At the rev-vdW-DF2 level, GeSb₂SeTe₃ (R3m, no. 160) shows a formation energy per atom of -0.15 eV per atom.